Simulation summary

At the DFT-HSE06 level, the (10-10) surface of Nb3Ti3Ge2Si (P-62m) (d_slab = 5.9 Å) shows a WF of 3.93 eV.
According to DFT-PBEsol, AlGaSSe2 (Cc) has a volume per atom of 23.6 Å3/atom.
According to HISS, the (010) surface of VNbSb4 (Cm) (d_slab = 3.6 Å) has a calculated band gap of 0.00 eV.
At the DD-r²SCANH level, Si substituting for N (site 1 of 5) in Ga2Al2BN5 (Imm2) (10% Si) (remark: doubtful) shows a total spin magnetic moment of the cell of 0.333 μB and a maximum local spin moment of 0.176 μB.
According to DFT-PBEsol, Co2FeScSb2 (Pmn21) has a calculated band gap of 0.00 eV.
According to DFT-PBEsol, a Bi dopant on a Si site (site 1 of 3) in Ni2VSi3 (P-4m2) (8.33% Bi substitution) has a length of lattice vector a of 3.832 Å, a lattice constant c of 5.599 Å, a doped-site bond distance d_avg, averaged over the 4 nearest neighbours of 2.516 Å and a ΔV/V (per-atom volumes) of 4.327 %.
At the DFT-HSE06 level, the (001) surface of SnTe3 (P4/nmm) (d_slab = 12.9 Å) shows a calculated band gap of 0.00 eV.
At the DFT-r2SCAN level, the (010) surface of Ru3Co2Ni2 (Cm) (5.1 Å film) (remark: doubtful: it includes the strain energy of another functional's geometry) shows a surface energy γ of 2.57 J/m².
At the DFT-r2SCAN level, the (110) surface of Pd2HfSr (P4/mmm) (d_slab = 7.2 Å) shows a nearest-neighbor distance averaged over all atoms of 2.826 Å, a distance between the top and bottom atomic planes of the slab of 5.888 Å and a shortest interatomic distance d_min of 2.648 Å.
At the DFT-PBEsol level, the (100) surface of Rh2UGe2 (P4/nmm) (d_slab = 4.1 Å) (remark: not the ground state) shows a magnetic moment of 0.33 μB/atom.
At the PET-OMat-S (machine-learned potential) level, Ir3HfGe4 (Pm) shows a volume per atom of 17.0 Å3/atom.
According to DFT-PBEsol, an Au dopant on a Pt site in Zn2PtBa2 (C2/m) (sublattice concentration 1/6) has a substitutional energy of 0.35 eV.
At the DFT-PBEsol level, a neutral Mg-on-Sn antisite in MgGa2SnN4 (Pm) (32-atom cell, from the pure elements) shows an E_f of 1.39 eV.
At the PET-OMAD-S (machine-learned potential) level, Ca5As4P4 (C2/m) shows an incompressibility of 49 GPa.
According to rVV10, Cu4Ni3Co (P4mm) has a mean density of states in a window of roughly ±0.4 eV centred on EF of 0.885 states/eV per atom, a spin polarization near EF of -51.78 % and a maximum local spin moment of 1.589 μB.
According to DFT-HSE06, a neutral Sc-on-Y antisite defect (site 3 of 4) in ScYN2 (Pmm2) (vs. pure elements, 32 atoms/cell) (remark: doubtful: it includes the strain energy of another functional's geometry) has an E_f of -0.34 eV.
According to DFT-PBEsol, the (110) surface of VNi2Al (P4/mmm) (9.3 Å film) has a mean density of states in a window of roughly ±0.2 eV centred on EF of 0.837 states/eV per atom.
At the DFT-HSE06 level, the (10-10) surface of PbZnF6 (R-3) (d_slab = 7.6 Å) shows a calculated direct gap Eg,dir of 2.285 eV.
According to r²SCAN+rVV10+SOC, A15 PtNb3 (remark: doubtful: the average over energy may be far from the value at the Fermi level itself, and can even change the other way) has a mean density of states in a window of roughly ±0.4 eV centred on EF of 1.043 states/eV per atom.
At the DFT (LDA) level, a two-dimensional crystal of Sn3Ti2Se10 (C2/m) (2 ML) shows a WF of 6.08 eV.
At the DFT-HSE06 level, ScInSnF6 (P3) shows a calculated band gap of 4.29 eV.
According to DFT-PBEsol, the (110) surface of AgCoY2 (P4/mmm) (d_slab = 4.7 Å) has a calculated band gap of 0.00 eV.
At the TASK level, Al3GaIn4N8 (Cm) shows a calculated largest gap near EF of 1.777 eV and a calculated gap between the highest occupied and lowest unoccupied levels of 1.777 eV.
According to DFT-PBEsol, NbTa2ZrN4 (P-6m2) has a c33 of 645.2 GPa, a c44 of 183.9 GPa, a VRH Poisson's ratio of 0.247, a longitudinal wave velocity of the polycrystalline aggregate of 7.163 km s⁻¹, a transverse acoustic velocity vT in polycrystalline form of 4.154 km s⁻¹ and a Debye temperature from elastic constants of 622.5 K.